First-principles data

DFT-LDA predicts that a (11-20)-oriented slab of KScSe2 (thickness ≈ 14 Å, indices referred to the ordered cell, Rb substituted for the outermost K) has an ionization potential of 4.2 eV.